Calculated properties

r2SCAN run on CoSi2 (Fm-3m), cleavage through a sheet of interstitial O in the (111) plane, fluorite-type structure, 2.05 O per nm² or 1 per 4 primitive cells of the plane, neutral cell, cut between atomic planes 1.53 Å apart, with Si outermost on both sides, with O on the relaxed surface after cleaving finished: work function (of the face with O) = 5.60 eV
r2SCAN ΔSCF on HSE06 geometries run on amorphous Al2O3 on amorphous In3GaZn2O8, O atom (bonded to 1 Zn at 1.88 Å, 1 Ga at 1.92 Å and 1 In at 2.05 Å; 1.7 Å from the defect's centre; 5.9 Å into the amorphous In3GaZn2O8 from the interface) at an O vacancy (charge +2; 6.8 Å into the amorphous In3GaZn2O8 from the interface) in a stack (remark: atoms' shifts narrowly missed their lab check; one small model of the interface; includes a wider rearrangement of the stack; an unsure alignment) finished: core-level O 1s binding-energy shift (relative to the mean line inside the amorphous In3GaZn2O8 without the defect) = 0.24 eV
a mean-field microkinetic model on rev-vdW-DF2 (worse than guessing on published processes) run on thermal ALD of Cu on Cu(111) from [Cu(Me-amd)]2, then SiH4, doses: 10 Pa for 2 s then 100 Pa for 10 s, with 5 s purges, Me-amd: N,N'-dimethylacetamidinate (remark: this model missed its lab check; the precursor already loosens a ligand as it lands; the model has no sink for the precursor's carbon, so any that stays limits growth; unlimited, CVD-like growth from an endless supply of gas, with solid Si favoured) finished: net Cu growth per cycle (200 °C) = 160 atoms/nm²
HSE06 run on MgO (Fm-3m), Sn on Mg's site, charge +1, spin 1/2, about Oh symmetry, nucleus: O with 5 Mg at 2.07 to 2.16 Å and 1 Sn at 2.18 Å, 2.18 Å from the atom with the most spin, mean of 6 alike (remark: this charge is never the stable one) finished: net p spin on the atom (in its PAW sphere) = 0.067 electrons
HSE06 run on hafnon (hafnium orthosilicate), diffusion of interstitial manganese, path: the lowest for long-range travel along one line, charge +3 (remark: the supercell may bias an open shell's anisotropy; not checked against measurements) finished: slope of the migration barrier with tensile biaxial strain in the (001) plane = -50 meV/%, slope of the migration barrier with tensile strain under uniaxial stress along [100] = -24 meV/%
r2SCAN+rVV10//rev-vdW-DF2 run on Ru(Me-amd)2(CO)2 adsorbed on Ru(0001) precovered with 3.8 NH per nm², 1.59 nm² cell, Me-amd: N,N'-dimethylacetamidinate (remark: the same calculation in rev-vdW-DF2 missed its lab check on clean surfaces) finished: adsorption energy (negative if bound) = -4.46 eV, change in adsorption energy from the clean surface (positive if weaker) = 1.07 eV
HSE06 run on o-hafnia (Pca2_1, orthorhombic), oxygen-silicon pair (O_i–Si_Hf), charge -1, spin 1/2, about C1 symmetry, nucleus: O with 1 Si at 1.76 Å, 1 O at 1.98 Å and 2 Hf at 2.13 to 2.26 Å, part of the defect and with the most spin (remark: this charge is never the stable one; the electron may be partly the host's own) finished: isotropic ¹⁷O hyperfine coupling a = -72.5 MHz, axial ¹⁷O hyperfine coupling b (A∥ = a + 2b) = -82.3 MHz, net spin on the atom (in its Voronoi cell) = 0.482 electrons, net s spin on the atom (in its PAW sphere) = 0.012 electrons, net p spin on the atom (in its PAW sphere) = 0.422 electrons
HSE06 run on diamond cubic Si (Fd-3m), Zn on Si's site next to interstitial Cr, in its lowest form at each charge finished: relaxation volume (charge +1, Fermi level at the valence band top) = 9.8 Å³, relaxation volume (charge +1, Fermi level at the conduction band bottom) = 6.9 Å³, slope of the formation energy with tensile biaxial strain in the (001) plane (charge +1, Fermi level at the valence band top) = -75 meV/%, slope of the formation energy with tensile strain under uniaxial stress along [110] (charge +1, Fermi level at the valence band top, minimum over orientations) = -65 meV/%, slope of the formation energy with tensile strain under uniaxial stress along [110] (charge +1, Fermi level at the valence band top, maximum over orientations) = -5 meV/%
LDA run on cell of 16 CaO formula units in the NaCl structure with 4 Be substituting for Ca, P1, one SQS, σij = 0 (remark: not checked against measurements) finished: calculated band gap = 4.18 eV
HSE06 run on InGaZnO4 (IGZO) (P2/m, monoclinic), vacancy-aluminum pair (V_Zn–Al_Zn), no cation disorder, net spin moment per supercell 1 μB in charge state +2 and 0 μB in charge state +1 (remark: one charge is never the lowest (negative U); such values missed their lab check) finished: relaxation energy (charge +2, from the geometry of charge +1) = 1.32 eV, Huang Rhys factor (charge +2, from the geometry of charge +1) = 36, effective phonon energy (charge +2, along the +2/+1 configuration coordinate) = 32 meV, relaxation energy (charge +1, from the geometry of charge +2) = 1.56 eV, Huang Rhys factor (charge +1, from the geometry of charge +2) = 41, effective phonon energy (charge +1, along the +2/+1 configuration coordinate) = 35 meV
r2SCAN+rVV10 run on NH2/NH-terminated β-Si3N4(10-10) (4.5 NH2 nm⁻², 4.5 NH nm⁻²), band of the rock of CH3 bonded to Si (mixed with the antisymmetric Si-C stretch of CH3 bonded to Si; motion of the slab's own bonds; the 3rd highest in wavenumber of 3 such; 2 modes per cell) at the reacting site after the step N-H* + SiMe3(NMe2) → N-SiMe3* + HNMe2, cell area 1.3 nm² (remark: not checked against measurements; the product may have lower forms; less sure, as it couples to atoms that were held) finished: infrared intensity (per cell, field normal to the surface) = 2.0 km/mol
binary-encounter-Bethe (BEB) theory on G0W0 levels//ωB97X-D3(BJ) run on gaseous AlCl2(OPh), name: dichloro(phenoxo)aluminium (remark: not checked against measurements) finished: electron energy at the peak of the ionization cross section = 72 eV
ωB97M-V//ωB97X-D3(BJ) run on the gas-phase dissociative ionization e⁻ + SeMe(OtBu) → SeMe + OtBu⁺ (rearranged) + 2 e⁻ (remark: not checked against measurements) finished: thermochemical threshold energy at 0 K = 8.08 eV
LAK on r2SCAN geometries run on a-In-Ga-O (cation ratio In:Ga = 1:5), O atom (bonded to 3 Ga at 1.89 to 2.02 Å), melt-quench model no. 8, without defects (remark: such values missed their lab check; a learned potential made the glass) finished: quadrupole coupling C_Q of ¹⁷O = 4.58 MHz
r2SCAN run on HfO2 (polar orthorhombic, No. 29) doped with Sr and Mo on 3.12% and 3.12% of the cation sites respectively, stress-free, Hf30SrMoO64 SQS supercell, one configuration finished: mean static permittivity (at fixed strain) = 23.7, static permittivity along the long axis a (at fixed strain) = 20.5, static permittivity along b (at fixed strain) = 25.6, static permittivity along the polar axis c (at fixed strain) = 24.9
RPBE on r2SCAN geometries run on NbSi2 (niobium disilicide) (P6_222, hexagonal), iridium impurity atoms dissolved, chemical-potential range limited by precipitation of the pure elements or by vacancies forming spontaneously, without other compounds as competing phases (remark: the same calculation in r2SCAN missed its lab check; this route is in doubt) finished: equilibrium activation energy of diffusion by Nb vacancies, from its most stable site (Nb-rich) = 8.67 eV, equilibrium activation energy of diffusion by Nb vacancies, from its most stable site (Si-rich) = 6.36 eV